DFT results

Q: What does PBEsol+D3(BJ) give for Be4SeS3 in #215 (remark: doubtful: it includes the strain energy of another functional's geometry)?
A: The energy of mixing from BeSe and BeS in the F-43m structure is 9.808 meV/atom.